m-HfO2, pair made of substitutional scandium on the hafnium site and substitutional tungsten on the hafnium site, charge 0, spin 1/2, about C1 symmetry, nucleus: O with 1 W at 1.92 Å and 2 Hf at 2.15 to 2.18 Å, 1.92 Å from the atom with the most spin | HSE06 | ¹⁷O principal hyperfine coupling constant (smallest in magnitude) 6.57 MHz | intermediate-magnitude principal value of the ¹⁷O hyperfine tensor -7.98 MHz | oxygen-17 hyperfine interaction tensor eigenvalue farthest from zero 12.0 MHz | core correction A1c to the ¹⁷O Fermi-contact hyperfine coupling 0.76 MHz
monoclinic ZrO2 (P2_1/c, monoclinic), pair made of substitutional hafnium on the zirconium site and the oxygen self-interstitial, charge +1, spin 1/2, about C1 symmetry, nucleus: O with 1 O at 1.37 Å, 2 Zr at 2.19 to 2.30 Å and 1 Hf at 2.36 Å, 1.37 Å from the atom with the most spin | HSE06 (remark: this charge is never the stable one) | ¹⁷O principal hyperfine coupling constant (smallest in magnitude) 10.5 MHz | intermediate-magnitude principal value of the ¹⁷O hyperfine tensor 16.3 MHz | oxygen-17 hyperfine interaction tensor eigenvalue farthest from zero -85.6 MHz | core correction A1c to the ¹⁷O Fermi-contact hyperfine coupling 24.6 MHz
α-Al2O3, pair made of substitutional silicon on the aluminum site and substitutional zinc on the aluminum site, charge -1, spin 1/2, about C1 symmetry, nucleus: O with 1 Si at 1.74 Å and 3 Al at 1.89 to 2.08 Å, 1.74 Å from the atom with the most spin | HSE06 (remark: this charge is never the stable one) | ¹⁷O principal hyperfine coupling constant (smallest in magnitude) -97.5 MHz | intermediate-magnitude principal value of the ¹⁷O hyperfine tensor -98.1 MHz | oxygen-17 hyperfine interaction tensor eigenvalue farthest from zero -122 MHz | core correction A1c to the ¹⁷O Fermi-contact hyperfine coupling 4.29 MHz